At the finite-field PBEsol level, those unreacted Si-H bonds that were held in place (7 per cell) around the step SiHCl3(g) → SiHCl2* + Cl* (at two bonded surface atoms (bare Ge and bare Ge)) on otherwise hydrogen-covered silicon (110) face (in-plane cell area of 1.3 nm²) (remark: not checked against measurements; the product may have lower forms; each bond is taken as a local mode) shows a total integrated IR intensity of their stretching bands after the step (out-of-plane polarization) of 30 km/mol.

According to finite-field PBEsol, those unreacted O-H bonds that were held in place (2 per cell) around the step Ga-O-H* + HfCl4 → Ga-O-HfCl3* + HCl (earlier: GaMe3 binds at O-H and loses Me as CH4, then H2O replaces the grafted group's Me with OH, releasing CH4 (twice)) on hydroxylated α-cristobalite SiO₂(101) (single silanols, 4.9 OH/nm²) (in-plane cell area of 1.6 nm²) (remark: not checked against measurements; another conformer than in r2SCAN+rVV10; the product may have lower forms; each bond is taken as a local mode) has a total integrated IR intensity of their stretching bands after the step (out-of-plane polarization) of 263 km/mol.